compound	space group	system	method	remark	E_int of the pair (< 0 for attraction) [eV]
Cd4GaP7	P1, #1	pair arrangement: intermediate	r2SCAN+rVV10	doubtful: it includes the strain energy of another functional's geometry	-0.219
Ti8Nb2C7N	Pm, #6	pair arrangement: intermediate	GFN1-xTB (tight binding)	-	0.035
Fe7PdB4	Imma, #74	pair arrangement: intermediate	SevenNet-0 (machine-learned potential)	-	-0.161
Ti3Sn6S6P2Se10	P1, #1	close dopant pair	PET-MAD-S 1.6 (machine-learned potential)	doubtful: it includes the strain energy of another functional's geometry	0.183